DFT results

3C-SiC, zinc replacing silicon, global-minimum configuration found for each charge state by HSE06 hybrid DFT (remark: it may have changed its form; not checked against measurements) => ε(0/-1) − E_VBM for the lowest-energy orientation under [110] uniaxial stress at +1% strain 0.803 eV
diamond cubic Si, vacancy, global-minimum configuration found for each charge state by HSE06 hybrid DFT (remark: it may have changed its form) => ε(+2/+1) − E_VBM for the lowest-energy orientation under [110] uniaxial stress at +1% strain 0.019 eV